Relaxed structures from a DFT study of an adlayer of NH on Al-terminated D023-ZrAl3(110)

They can include metastable forms and reference structures, such as a clean host or a free molecule. Learned potentials proposed many of the starting structures, and made any amorphous part.

A slab (Al66HNZr18), relaxed in rev-vdW-DF2 with the first 48 atoms held:
86
Lattice="12.1265 0 0 -0.2084 12.1247 0 0 0 25" pbc="T T F"
Al 6.063 0 6
Al 0.993 1.01 6
Al 8.05 2.021 6
Al 2.979 3.031 6
Al 10.036 4.042 6
Al 4.966 5.052 6
Al -0.104 6.062 6
Al 6.952 7.073 6
Al 1.882 8.083 6
Al 8.938 9.094 6
Al 3.869 10.104 6
Al 10.925 11.114 6
Al 3.529 0.505 7.417
Zr 10.662 1.439 7.417
Zr 5.437 2.602 7.417
Al 0.444 3.537 7.417
Al 7.502 4.546 7.417
Zr 2.508 5.481 7.417
Zr 9.41 6.644 7.417
Al 4.416 7.579 7.417
Al 11.474 8.588 7.417
Zr 6.481 9.523 7.417
Zr 1.256 10.685 7.417
Al 8.389 11.62 7.417
Al 6.063 0 8.834
Al 0.993 1.01 8.834
Al 8.05 2.021 8.834
Al 2.979 3.031 8.834
Al 10.036 4.042 8.834
Al 4.966 5.052 8.834
Al -0.104 6.062 8.834
Al 6.952 7.073 8.834
Al 1.882 8.083 8.834
Al 8.938 9.094 8.834
Al 3.869 10.104 8.834
Al 10.925 11.114 8.834
Zr 3.451 0.581 10.25
Al 10.584 1.516 10.25
Al 5.515 2.525 10.25
Zr 0.522 3.46 10.25
Zr 7.423 4.623 10.25
Al 2.43 5.558 10.25
Al 9.488 6.567 10.25
Zr 4.495 7.502 10.25
Zr 11.396 8.665 10.25
Al 6.403 9.599 10.25
Al 1.334 10.608 10.25
Zr 8.467 11.543 10.25
Al 8.052 2.018 11.589
Al 10.038 4.043 11.583
Al 12.021 6.06 11.583
Al 1.885 8.08 11.589
Al 3.873 10.109 11.626
Al 5.849 12.12 11.626
Al 1.011 1.023 11.715
Al 2.967 3.013 11.715
Al 4.979 5.069 11.721
Al 6.932 7.068 11.722
Al 8.943 9.113 11.722
Al 10.908 11.101 11.721
Zr 10.676 1.457 13.04
Zr 5.448 2.6 13.044
Zr 2.491 5.467 13.04
Zr 9.412 6.642 13.043
Zr 1.258 10.675 13.044
Zr 6.435 9.568 13.122
Al 3.466 0.566 13.327
Al 0.515 3.467 13.429
Al 7.432 4.625 13.408
Al 4.447 7.502 13.388
Al 11.394 8.656 13.408
Al 8.467 11.591 13.388
Al 8.102 2.059 14.241
Al 10.041 4.053 14.235
Al 12.011 6.057 14.235
Al 1.845 8.031 14.241
Al 6.145 0.153 14.323
Al 3.718 10.02 14.323
Al 2.979 2.996 14.55
Al 4.967 5.06 14.536
Al 6.924 7.067 14.536
Al 8.944 9.122 14.536
Al 10.917 11.113 14.536
Al 1.028 1.011 14.55
N 5.338 10.646 15.004
H 5.719 10.27 15.876

A slab (Al66HNZr18), relaxed in rev-vdW-DF2 with the first 48 atoms held:
86
Lattice="12.1265 0 0 -0.2084 12.1247 0 0 0 25" pbc="T T F"
Al 6.063 0 6
Al 0.993 1.01 6
Al 8.05 2.021 6
Al 2.979 3.031 6
Al 10.036 4.042 6
Al 4.966 5.052 6
Al -0.104 6.062 6
Al 6.952 7.073 6
Al 1.882 8.083 6
Al 8.938 9.094 6
Al 3.869 10.104 6
Al 10.925 11.114 6
Al 3.529 0.505 7.417
Zr 10.662 1.439 7.417
Zr 5.437 2.602 7.417
Al 0.444 3.537 7.417
Al 7.502 4.546 7.417
Zr 2.508 5.481 7.417
Zr 9.41 6.644 7.417
Al 4.416 7.579 7.417
Al 11.474 8.588 7.417
Zr 6.481 9.523 7.417
Zr 1.256 10.685 7.417
Al 8.389 11.62 7.417
Al 6.063 0 8.834
Al 0.993 1.01 8.834
Al 8.05 2.021 8.834
Al 2.979 3.031 8.834
Al 10.036 4.042 8.834
Al 4.966 5.052 8.834
Al -0.104 6.062 8.834
Al 6.952 7.073 8.834
Al 1.882 8.083 8.834
Al 8.938 9.094 8.834
Al 3.869 10.104 8.834
Al 10.925 11.114 8.834
Zr 3.451 0.581 10.25
Al 10.584 1.516 10.25
Al 5.515 2.525 10.25
Zr 0.522 3.46 10.25
Zr 7.423 4.623 10.25
Al 2.43 5.558 10.25
Al 9.488 6.567 10.25
Zr 4.495 7.502 10.25
Zr 11.396 8.665 10.25
Al 6.403 9.599 10.25
Al 1.334 10.608 10.25
Zr 8.467 11.543 10.25
Al 6.055 0.003 11.581
Al 8.055 2.022 11.584
Al 10.034 4.036 11.584
Al 12.019 6.07 11.581
Al 1.878 8.094 11.588
Al 3.858 10.108 11.588
Al 2.973 3.019 11.724
Al 4.974 5.069 11.714
Al 6.935 7.065 11.714
Al 8.951 9.101 11.724
Al 1.006 1.019 11.755
Al 10.917 11.101 11.755
Zr 10.624 1.477 13.009
Zr 5.464 2.608 13.037
Zr 9.405 6.617 13.037
Zr 2.494 5.496 13.051
Zr 6.466 9.537 13.051
Zr 1.238 10.703 13.15
Al 3.507 0.586 13.345
Al 11.393 8.61 13.345
Al 0.471 3.518 13.37
Al 7.432 4.615 13.414
Al 4.466 7.53 13.411
Al 8.411 11.593 13.371
Al 6.058 0.016 14.247
Al 8.053 2.035 14.238
Al 10.022 4.039 14.238
Al 12.007 6.069 14.247
Al 1.867 8.075 14.246
Al 3.877 10.119 14.247
Al 3.008 3.047 14.549
Al 4.975 5.072 14.54
Al 6.933 7.065 14.54
Al 8.925 9.067 14.548
Al 1.102 1.152 14.586
Al 10.789 11.006 14.588
N 0.316 11.614 15.218
H 0.734 11.207 16.062

A slab (Al66H3N3Zr18), relaxed in rev-vdW-DF2 with the first 48 atoms held:
90
Lattice="12.1265 0 0 -0.2084 12.1247 0 0 0 25" pbc="T T F"
Al 6.063 0 6
Al 0.993 1.01 6
Al 8.05 2.021 6
Al 2.979 3.031 6
Al 10.036 4.042 6
Al 4.966 5.052 6
Al -0.104 6.062 6
Al 6.952 7.073 6
Al 1.882 8.083 6
Al 8.938 9.094 6
Al 3.869 10.104 6
Al 10.925 11.114 6
Al 3.529 0.505 7.417
Zr 10.662 1.439 7.417
Zr 5.437 2.602 7.417
Al 0.444 3.537 7.417
Al 7.502 4.546 7.417
Zr 2.508 5.481 7.417
Zr 9.41 6.644 7.417
Al 4.416 7.579 7.417
Al 11.474 8.588 7.417
Zr 6.481 9.523 7.417
Zr 1.256 10.685 7.417
Al 8.389 11.62 7.417
Al 6.063 0 8.834
Al 0.993 1.01 8.834
Al 8.05 2.021 8.834
Al 2.979 3.031 8.834
Al 10.036 4.042 8.834
Al 4.966 5.052 8.834
Al -0.104 6.062 8.834
Al 6.952 7.073 8.834
Al 1.882 8.083 8.834
Al 8.938 9.094 8.834
Al 3.869 10.104 8.834
Al 10.925 11.114 8.834
Zr 3.451 0.581 10.25
Al 10.584 1.516 10.25
Al 5.515 2.525 10.25
Zr 0.522 3.46 10.25
Zr 7.423 4.623 10.25
Al 2.43 5.558 10.25
Al 9.488 6.567 10.25
Zr 4.495 7.502 10.25
Zr 11.396 8.665 10.25
Al 6.403 9.599 10.25
Al 1.334 10.608 10.25
Zr 8.467 11.543 10.25
Al 8.058 2.025 11.623
Al 10.032 4.033 11.62
Al -0.096 6.066 11.623
Al 1.879 8.074 11.62
Al 3.877 10.108 11.623
Al 5.851 12.116 11.62
Al 1.003 1.035 11.72
Al 2.955 3.021 11.719
Al 4.976 5.077 11.72
Al 6.928 7.062 11.719
Al 8.949 9.119 11.72
Al 10.901 11.104 11.719
Zr 5.435 2.604 13.042
Zr 9.407 6.646 13.042
Zr 1.254 10.687 13.042
Zr 10.628 1.471 13.109
Zr 2.474 5.512 13.109
Zr 6.447 9.554 13.109
Al 3.445 0.587 13.314
Al 7.417 4.629 13.314
Al 11.39 8.67 13.314
Al 0.499 3.482 13.353
Al 4.471 7.524 13.352
Al 8.444 11.565 13.353
Al 6.104 0.111 14.302
Al 7.938 1.973 14.307
Al 10.077 4.153 14.302
Al 11.911 6.014 14.307
Al 1.923 8.195 14.302
Al 3.757 10.056 14.307
Al 1.016 1.029 14.539
Al 2.958 3.006 14.538
Al 4.988 5.071 14.539
Al 6.931 7.048 14.538
Al 8.961 9.113 14.539
Al 10.904 11.089 14.538
N 9.555 2.527 15.021
N 1.401 6.569 15.021
N 5.374 10.61 15.021
H 9.932 2.161 15.897
H 1.779 6.204 15.897
H 5.751 10.245 15.897

A slab (Al66H3N3Zr18), relaxed in rev-vdW-DF2 with the first 48 atoms held:
90
Lattice="12.1265 0 0 -0.2084 12.1247 0 0 0 25" pbc="T T F"
Al 6.063 0 6
Al 0.993 1.01 6
Al 8.05 2.021 6
Al 2.979 3.031 6
Al 10.036 4.042 6
Al 4.966 5.052 6
Al -0.104 6.062 6
Al 6.952 7.073 6
Al 1.882 8.083 6
Al 8.938 9.094 6
Al 3.869 10.104 6
Al 10.925 11.114 6
Al 3.529 0.505 7.417
Zr 10.662 1.439 7.417
Zr 5.437 2.602 7.417
Al 0.444 3.537 7.417
Al 7.502 4.546 7.417
Zr 2.508 5.481 7.417
Zr 9.41 6.644 7.417
Al 4.416 7.579 7.417
Al 11.474 8.588 7.417
Zr 6.481 9.523 7.417
Zr 1.256 10.685 7.417
Al 8.389 11.62 7.417
Al 6.063 0 8.834
Al 0.993 1.01 8.834
Al 8.05 2.021 8.834
Al 2.979 3.031 8.834
Al 10.036 4.042 8.834
Al 4.966 5.052 8.834
Al -0.104 6.062 8.834
Al 6.952 7.073 8.834
Al 1.882 8.083 8.834
Al 8.938 9.094 8.834
Al 3.869 10.104 8.834
Al 10.925 11.114 8.834
Zr 3.451 0.581 10.25
Al 10.584 1.516 10.25
Al 5.515 2.525 10.25
Zr 0.522 3.46 10.25
Zr 7.423 4.623 10.25
Al 2.43 5.558 10.25
Al 9.488 6.567 10.25
Zr 4.495 7.502 10.25
Zr 11.396 8.665 10.25
Al 6.403 9.599 10.25
Al 1.334 10.608 10.25
Zr 8.467 11.543 10.25
Al 6.057 0.01 11.619
Al 8.046 2.014 11.617
Al 10.034 4.042 11.587
Al -0.102 6.077 11.62
Al 1.868 8.084 11.624
Al 3.859 10.107 11.592
Al 2.976 3.022 11.725
Al 4.974 5.064 11.723
Al 6.931 7.059 11.716
Al 8.955 9.106 11.714
Al 10.91 11.099 11.747
Al 1.013 1.023 11.758
Zr 10.615 1.464 12.992
Zr 9.408 6.641 13.026
Zr 6.487 9.54 13.04
Zr 5.496 2.57 13.11
Zr 2.462 5.53 13.11
Zr 1.22 10.697 13.134
Al 3.478 0.573 13.308
Al 0.454 3.503 13.321
Al 11.393 8.624 13.283
Al 8.419 11.588 13.289
Al 7.444 4.638 13.379
Al 4.495 7.537 13.371
Al 10.023 4.049 14.245
Al 8.198 2.097 14.33
Al 11.867 6.01 14.328
Al 1.954 8.203 14.321
Al 3.876 10.109 14.252
Al 5.784 11.989 14.326
Al 2.977 3.028 14.527
Al 4.989 5.079 14.531
Al 6.949 7.077 14.536
Al 1.049 1.137 14.584
Al 8.95 9.086 14.57
Al 10.777 11.032 14.614
N 6.564 1.504 15.001
N 1.378 6.572 15.015
N 0.337 11.577 15.222
H 6.17 1.902 15.857
H 1.761 6.183 15.879
H 0.77 11.152 16.049

A slab (Al66H3N3Zr18), relaxed in rev-vdW-DF2 with the first 48 atoms held:
90
Lattice="12.1265 0 0 -0.2084 12.1247 0 0 0 25" pbc="T T F"
Al 6.063 0 6
Al 0.993 1.01 6
Al 8.05 2.021 6
Al 2.979 3.031 6
Al 10.036 4.042 6
Al 4.966 5.052 6
Al -0.104 6.062 6
Al 6.952 7.073 6
Al 1.882 8.083 6
Al 8.938 9.094 6
Al 3.869 10.104 6
Al 10.925 11.114 6
Al 3.529 0.505 7.417
Zr 10.662 1.439 7.417
Zr 5.437 2.602 7.417
Al 0.444 3.537 7.417
Al 7.502 4.546 7.417
Zr 2.508 5.481 7.417
Zr 9.41 6.644 7.417
Al 4.416 7.579 7.417
Al 11.474 8.588 7.417
Zr 6.481 9.523 7.417
Zr 1.256 10.685 7.417
Al 8.389 11.62 7.417
Al 6.063 0 8.834
Al 0.993 1.01 8.834
Al 8.05 2.021 8.834
Al 2.979 3.031 8.834
Al 10.036 4.042 8.834
Al 4.966 5.052 8.834
Al -0.104 6.062 8.834
Al 6.952 7.073 8.834
Al 1.882 8.083 8.834
Al 8.938 9.094 8.834
Al 3.869 10.104 8.834
Al 10.925 11.114 8.834
Zr 3.451 0.581 10.25
Al 10.584 1.516 10.25
Al 5.515 2.525 10.25
Zr 0.522 3.46 10.25
Zr 7.423 4.623 10.25
Al 2.43 5.558 10.25
Al 9.488 6.567 10.25
Zr 4.495 7.502 10.25
Zr 11.396 8.665 10.25
Al 6.403 9.599 10.25
Al 1.334 10.608 10.25
Zr 8.467 11.543 10.25
Al 8.062 2.033 11.626
Al 12.014 6.047 11.624
Al 1.88 8.086 11.587
Al 3.874 10.111 11.62
Al 5.852 12.111 11.621
Al 1.004 1.038 11.715
Al 2.959 3.015 11.709
Al 10.037 4.045 11.674
Al 4.988 5.068 11.714
Al 6.94 7.055 11.722
Al 8.949 9.109 11.728
Al 10.899 11.104 11.726
Zr 5.421 2.591 13.038
Zr 2.516 5.475 13.029
Zr 1.263 10.706 13.029
Zr 10.642 1.473 13.115
Zr 9.447 6.629 13.119
Zr 6.427 9.536 13.106
Al 3.443 0.579 13.324
Al 0.507 3.507 13.3
Al 7.441 4.589 13.295
Al 8.44 11.55 13.349
Al 4.468 7.486 13.376
Al 11.424 8.695 13.366
Al 1.888 8.096 14.235
Al 6.087 0.092 14.305
Al 7.913 1.937 14.311
Al 0.075 6.179 14.317
Al 3.715 10.027 14.31
Al 10.046 4.051 14.373
Al 4.99 5.041 14.538
Al 6.924 7.023 14.533
Al 8.96 9.124 14.528
Al 10.911 11.112 14.531
Al 1.024 1.055 14.554
Al 2.949 3.015 14.556
N 5.344 10.587 15.009
N 9.505 2.451 15.088
N 10.597 5.654 15.076
H 10.235 6.044 15.948
H 5.722 10.216 15.883
H 9.864 2.061 15.961

A slab (Al66H3N3Zr18), relaxed in rev-vdW-DF2 with the first 48 atoms held:
90
Lattice="12.1265 0 0 -0.2084 12.1247 0 0 0 25" pbc="T T F"
Al 6.063 0 6
Al 0.993 1.01 6
Al 8.05 2.021 6
Al 2.979 3.031 6
Al 10.036 4.042 6
Al 4.966 5.052 6
Al -0.104 6.062 6
Al 6.952 7.073 6
Al 1.882 8.083 6
Al 8.938 9.094 6
Al 3.869 10.104 6
Al 10.925 11.114 6
Al 3.529 0.505 7.417
Zr 10.662 1.439 7.417
Zr 5.437 2.602 7.417
Al 0.444 3.537 7.417
Al 7.502 4.546 7.417
Zr 2.508 5.481 7.417
Zr 9.41 6.644 7.417
Al 4.416 7.579 7.417
Al 11.474 8.588 7.417
Zr 6.481 9.523 7.417
Zr 1.256 10.685 7.417
Al 8.389 11.62 7.417
Al 6.063 0 8.834
Al 0.993 1.01 8.834
Al 8.05 2.021 8.834
Al 2.979 3.031 8.834
Al 10.036 4.042 8.834
Al 4.966 5.052 8.834
Al -0.104 6.062 8.834
Al 6.952 7.073 8.834
Al 1.882 8.083 8.834
Al 8.938 9.094 8.834
Al 3.869 10.104 8.834
Al 10.925 11.114 8.834
Zr 3.451 0.581 10.25
Al 10.584 1.516 10.25
Al 5.515 2.525 10.25
Zr 0.522 3.46 10.25
Zr 7.423 4.623 10.25
Al 2.43 5.558 10.25
Al 9.488 6.567 10.25
Zr 4.495 7.502 10.25
Zr 11.396 8.665 10.25
Al 6.403 9.599 10.25
Al 1.334 10.608 10.25
Zr 8.467 11.543 10.25
Al 8.076 2.023 11.628
Al 10.035 4.02 11.628
Al -0.104 6.061 11.586
Al 1.881 8.1 11.595
Al 3.853 10.116 11.631
Al 5.846 12.116 11.623
Al 0.999 1.033 11.731
Al 2.967 3.015 11.727
Al 4.982 5.072 11.711
Al 6.931 7.066 11.713
Al 8.941 9.113 11.732
Al 10.901 11.112 11.733
Zr 5.471 2.608 13.037
Zr 2.511 5.501 13.025
Zr 9.408 6.614 13.033
Zr 10.637 1.495 13.123
Zr 6.401 9.55 13.108
Al 3.515 0.568 13.242
Zr 1.203 10.728 13.156
Al 0.512 3.556 13.308
Al 7.438 4.621 13.328
Al 11.385 8.603 13.314
Al 8.374 11.595 13.283
Al 4.438 7.512 13.37
Al 6.095 0.113 14.332
Al 7.957 1.988 14.323
Al 10.118 4.192 14.329
Al -0.069 6.09 14.261
Al 1.841 8.049 14.259
Al 3.712 10.02 14.33
Al 1.211 1.216 14.515
Al 4.992 5.076 14.54
Al 6.913 7.042 14.538
Al 8.876 9.039 14.538
Al 10.712 10.927 14.504
Al 3.048 3.083 14.556
N 9.61 2.522 15.013
N 5.334 10.609 15.03
N 0.1 11.825 15.133
H 9.96 2.176 15.91
H 5.734 10.221 15.887
H 0.364 11.556 16.09

A slab (Al66H6N6Zr18), relaxed in rev-vdW-DF2 with the first 48 atoms held:
96
Lattice="12.1265 0 0 -0.2084 12.1247 0 0 0 25" pbc="T T F"
Al 6.063 0 6
Al 0.993 1.01 6
Al 8.05 2.021 6
Al 2.979 3.031 6
Al 10.036 4.042 6
Al 4.966 5.052 6
Al -0.104 6.062 6
Al 6.952 7.073 6
Al 1.882 8.083 6
Al 8.938 9.094 6
Al 3.869 10.104 6
Al 10.925 11.114 6
Al 3.529 0.505 7.417
Zr 10.662 1.439 7.417
Zr 5.437 2.602 7.417
Al 0.444 3.537 7.417
Al 7.502 4.546 7.417
Zr 2.508 5.481 7.417
Zr 9.41 6.644 7.417
Al 4.416 7.579 7.417
Al 11.474 8.588 7.417
Zr 6.481 9.523 7.417
Zr 1.256 10.685 7.417
Al 8.389 11.62 7.417
Al 6.063 0 8.834
Al 0.993 1.01 8.834
Al 8.05 2.021 8.834
Al 2.979 3.031 8.834
Al 10.036 4.042 8.834
Al 4.966 5.052 8.834
Al -0.104 6.062 8.834
Al 6.952 7.073 8.834
Al 1.882 8.083 8.834
Al 8.938 9.094 8.834
Al 3.869 10.104 8.834
Al 10.925 11.114 8.834
Zr 3.451 0.581 10.25
Al 10.584 1.516 10.25
Al 5.515 2.525 10.25
Zr 0.522 3.46 10.25
Zr 7.423 4.623 10.25
Al 2.43 5.558 10.25
Al 9.488 6.567 10.25
Zr 4.495 7.502 10.25
Zr 11.396 8.665 10.25
Al 6.403 9.599 10.25
Al 1.334 10.608 10.25
Zr 8.467 11.543 10.25
Al 10.035 4.003 11.622
Al -0.09 6.075 11.614
Al 6.06 0 11.663
Al 1.022 1.035 11.713
Al 8.074 2.004 11.67
Al 2.972 3.018 11.743
Al 4.981 5.071 11.714
Al 6.927 7.057 11.708
Al 1.869 8.113 11.673
Al 8.947 9.113 11.73
Al 3.844 10.118 11.671
Al 10.897 11.093 11.703
Zr 9.397 6.611 13.011
Zr 5.502 2.607 13.094
Zr 2.484 5.537 13.083
Zr 6.438 9.524 13.094
Al 3.554 0.541 13.201
Zr 10.722 1.395 13.207
Al 0.52 3.53 13.245
Al 11.398 8.567 13.215
Zr 1.182 10.731 13.212
Al 8.368 11.603 13.198
Al 7.462 4.615 13.291
Al 4.437 7.543 13.275
Al 10.118 4.146 14.298
Al 11.889 5.998 14.307
Al 6.08 0 14.389
Al 8.092 2.076 14.363
Al 1.826 8.076 14.365
Al 3.848 10.094 14.368
Al 1.272 1.252 14.458
Al 3.063 3.112 14.543
Al 5.005 5.112 14.53
Al 6.914 7.025 14.533
Al 10.647 10.859 14.454
Al 8.876 8.987 14.553
N 11.916 12.119 15.005
N 9.729 2.513 15.082
N 1.359 6.466 15.093
N 2.228 9.695 15.13
N 6.52 1.594 15.152
N 5.432 10.531 15.153
H 6.144 1.961 16.027
H 10.051 2.212 16.004
H 1.722 6.079 15.965
H 5.792 10.168 16.036
H -0.207 12.111 16.039
H 1.926 10.007 16.055

A slab (Al66H6N6Zr18), relaxed in rev-vdW-DF2 with the first 48 atoms held:
96
Lattice="12.1265 0 0 -0.2084 12.1247 0 0 0 25" pbc="T T F"
Al 6.063 0 6
Al 0.993 1.01 6
Al 8.05 2.021 6
Al 2.979 3.031 6
Al 10.036 4.042 6
Al 4.966 5.052 6
Al -0.104 6.062 6
Al 6.952 7.073 6
Al 1.882 8.083 6
Al 8.938 9.094 6
Al 3.869 10.104 6
Al 10.925 11.114 6
Al 3.529 0.505 7.417
Zr 10.662 1.439 7.417
Zr 5.437 2.602 7.417
Al 0.444 3.537 7.417
Al 7.502 4.546 7.417
Zr 2.508 5.481 7.417
Zr 9.41 6.644 7.417
Al 4.416 7.579 7.417
Al 11.474 8.588 7.417
Zr 6.481 9.523 7.417
Zr 1.256 10.685 7.417
Al 8.389 11.62 7.417
Al 6.063 0 8.834
Al 0.993 1.01 8.834
Al 8.05 2.021 8.834
Al 2.979 3.031 8.834
Al 10.036 4.042 8.834
Al 4.966 5.052 8.834
Al -0.104 6.062 8.834
Al 6.952 7.073 8.834
Al 1.882 8.083 8.834
Al 8.938 9.094 8.834
Al 3.869 10.104 8.834
Al 10.925 11.114 8.834
Zr 3.451 0.581 10.25
Al 10.584 1.516 10.25
Al 5.515 2.525 10.25
Zr 0.522 3.46 10.25
Zr 7.423 4.623 10.25
Al 2.43 5.558 10.25
Al 9.488 6.567 10.25
Zr 4.495 7.502 10.25
Zr 11.396 8.665 10.25
Al 6.403 9.599 10.25
Al 1.334 10.608 10.25
Zr 8.467 11.543 10.25
Al 6.057 0.048 11.623
Al 10.028 4.034 11.616
Al -0.079 6.062 11.626
Al 3.848 10.101 11.613
Al 1 1.02 11.748
Al 8.013 2.043 11.674
Al 2.953 3.008 11.722
Al 4.987 5.068 11.699
Al 1.882 8.059 11.672
Al 10.913 11.099 11.715
Al 6.938 7.054 11.778
Al 8.964 9.112 11.756
Zr 6.454 9.587 12.993
Zr 10.586 1.458 13.088
Zr 9.414 6.675 13.131
Zr 1.28 10.623 13.095
Al 3.454 0.511 13.244
Zr 5.383 2.648 13.208
Al 0.442 3.466 13.243
Al 7.52 4.564 13.174
Zr 2.558 5.441 13.21
Al 4.398 7.64 13.166
Al 11.437 8.634 13.247
Al 8.381 11.62 13.244
Al 10.106 4.143 14.319
Al 11.943 5.967 14.306
Al 3.998 10.164 14.333
Al 5.771 12.029 14.315
Al 8.025 2.024 14.38
Al 5.237 5.325 14.439
Al 1.86 8.072 14.377
Al 0.903 0.925 14.549
Al 2.724 2.779 14.47
Al 10.865 11.063 14.53
Al 8.909 9.246 14.634
Al 6.863 7.325 14.693
N 3.979 4.057 15.016
N 6.394 1.539 15.09
N 9.619 2.55 15.11
N 1.43 6.431 15.097
N 2.394 9.672 15.098
N 8.656 7.467 15.224
H 6.044 1.845 16.001
H 10.033 2.171 15.963
H 3.983 4.078 16.049
H 1.75 6.098 16.009
H 9.119 7.013 16.015
H 2.017 10.088 15.951

A slab (Al66H6N6Zr18), relaxed in rev-vdW-DF2 with the first 48 atoms held:
96
Lattice="12.1265 0 0 -0.2084 12.1247 0 0 0 25" pbc="T T F"
Al 6.063 0 6
Al 0.993 1.01 6
Al 8.05 2.021 6
Al 2.979 3.031 6
Al 10.036 4.042 6
Al 4.966 5.052 6
Al -0.104 6.062 6
Al 6.952 7.073 6
Al 1.882 8.083 6
Al 8.938 9.094 6
Al 3.869 10.104 6
Al 10.925 11.114 6
Al 3.529 0.505 7.417
Zr 10.662 1.439 7.417
Zr 5.437 2.602 7.417
Al 0.444 3.537 7.417
Al 7.502 4.546 7.417
Zr 2.508 5.481 7.417
Zr 9.41 6.644 7.417
Al 4.416 7.579 7.417
Al 11.474 8.588 7.417
Zr 6.481 9.523 7.417
Zr 1.256 10.685 7.417
Al 8.389 11.62 7.417
Al 6.063 0 8.834
Al 0.993 1.01 8.834
Al 8.05 2.021 8.834
Al 2.979 3.031 8.834
Al 10.036 4.042 8.834
Al 4.966 5.052 8.834
Al -0.104 6.062 8.834
Al 6.952 7.073 8.834
Al 1.882 8.083 8.834
Al 8.938 9.094 8.834
Al 3.869 10.104 8.834
Al 10.925 11.114 8.834
Zr 3.451 0.581 10.25
Al 10.584 1.516 10.25
Al 5.515 2.525 10.25
Zr 0.522 3.46 10.25
Zr 7.423 4.623 10.25
Al 2.43 5.558 10.25
Al 9.488 6.567 10.25
Zr 4.495 7.502 10.25
Zr 11.396 8.665 10.25
Al 6.403 9.599 10.25
Al 1.334 10.608 10.25
Zr 8.467 11.543 10.25
Al 1.012 1.03 11.714
Al 8.048 2.02 11.665
Al 2.958 3.009 11.714
Al 10.036 4.04 11.666
Al 4.985 5.071 11.714
Al 12.021 6.062 11.665
Al 6.931 7.05 11.714
Al 1.882 8.081 11.666
Al 8.958 9.113 11.714
Al 3.867 10.103 11.665
Al 10.903 11.092 11.714
Al 5.855 12.123 11.665
Zr 10.661 1.435 13.1
Zr 5.434 2.6 13.101
Zr 2.507 5.477 13.1
Zr 9.406 6.642 13.101
Zr 6.48 9.519 13.1
Zr 1.253 10.683 13.101
Al 3.481 0.546 13.254
Al 0.487 3.489 13.254
Al 7.454 4.588 13.254
Al 4.46 7.53 13.253
Al 11.427 8.629 13.254
Al 8.433 11.571 13.253
Al 8.046 2.019 14.362
Al 10.037 4.036 14.363
Al 12.019 6.062 14.363
Al 1.883 8.078 14.363
Al 3.865 10.104 14.363
Al 5.855 12.119 14.362
Al 1.041 1.058 14.529
Al 2.926 2.976 14.528
Al 5.014 5.1 14.529
Al 6.899 7.018 14.528
Al 8.986 9.141 14.529
Al 10.872 11.059 14.528
N 6.444 1.604 15.128
N 9.648 2.428 15.13
N 10.418 5.645 15.129
N 1.495 6.47 15.13
N 2.264 9.687 15.129
N 5.468 10.511 15.129
H 6.103 1.937 16.03
H 9.986 2.094 16.033
H 10.078 5.979 16.032
H 1.833 6.136 16.033
H 1.923 10.02 16.031
H 5.807 10.177 16.032

A slab (Al66H6N6Zr18), relaxed in rev-vdW-DF2 with the first 48 atoms held:
96
Lattice="12.1265 0 0 -0.2084 12.1247 0 0 0 25" pbc="T T F"
Al 6.063 0 6
Al 0.993 1.01 6
Al 8.05 2.021 6
Al 2.979 3.031 6
Al 10.036 4.042 6
Al 4.966 5.052 6
Al -0.104 6.062 6
Al 6.952 7.073 6
Al 1.882 8.083 6
Al 8.938 9.094 6
Al 3.869 10.104 6
Al 10.925 11.114 6
Al 3.529 0.505 7.417
Zr 10.662 1.439 7.417
Zr 5.437 2.602 7.417
Al 0.444 3.537 7.417
Al 7.502 4.546 7.417
Zr 2.508 5.481 7.417
Zr 9.41 6.644 7.417
Al 4.416 7.579 7.417
Al 11.474 8.588 7.417
Zr 6.481 9.523 7.417
Zr 1.256 10.685 7.417
Al 8.389 11.62 7.417
Al 6.063 0 8.834
Al 0.993 1.01 8.834
Al 8.05 2.021 8.834
Al 2.979 3.031 8.834
Al 10.036 4.042 8.834
Al 4.966 5.052 8.834
Al -0.104 6.062 8.834
Al 6.952 7.073 8.834
Al 1.882 8.083 8.834
Al 8.938 9.094 8.834
Al 3.869 10.104 8.834
Al 10.925 11.114 8.834
Zr 3.451 0.581 10.25
Al 10.584 1.516 10.25
Al 5.515 2.525 10.25
Zr 0.522 3.46 10.25
Zr 7.423 4.623 10.25
Al 2.43 5.558 10.25
Al 9.488 6.567 10.25
Zr 4.495 7.502 10.25
Zr 11.396 8.665 10.25
Al 6.403 9.599 10.25
Al 1.334 10.608 10.25
Zr 8.467 11.543 10.25
Al 8.08 2.026 11.624
Al 10.041 4.019 11.625
Al -0.099 6.074 11.618
Al 5.839 12.12 11.616
Al 1.011 1.038 11.711
Al 2.959 3.025 11.736
Al 4.972 5.073 11.706
Al 1.855 8.119 11.676
Al 3.829 10.122 11.667
Al 10.91 11.095 11.706
Al 6.927 7.06 11.757
Al 8.951 9.107 11.782
Zr 5.471 2.619 13.017
Zr 2.48 5.539 13.092
Zr 9.368 6.616 13.12
Zr 6.392 9.584 13.06
Al 3.544 0.584 13.215
Zr 10.689 1.416 13.191
Al 0.49 3.543 13.237
Al 4.385 7.607 13.246
Al 11.42 8.578 13.183
Zr 1.21 10.752 13.21
Al 8.347 11.637 13.207
Al 7.412 4.603 13.28
Al 6.123 0.161 14.325
Al 7.958 2.012 14.316
Al 10.072 4.107 14.307
Al 11.899 5.97 14.316
Al 1.824 8.084 14.383
Al 3.859 10.166 14.374
Al 10.68 10.86 14.43
Al 1.249 1.273 14.461
Al 3.075 3.106 14.55
Al 4.997 5.1 14.534
Al 6.797 7.08 14.62
Al 8.767 9.143 14.626
N 9.616 2.455 15.041
N -0.181 12.103 15.026
N 1.357 6.473 15.112
N 2.255 9.701 15.137
N 5.449 10.688 15.108
N 8.553 7.389 15.233
H 9.944 2.122 15.95
H 1.735 6.081 15.975
H 9.02 6.923 16.015
H 1.929 10.031 16.049
H 5.837 10.327 15.981
H -0.165 12.07 16.058
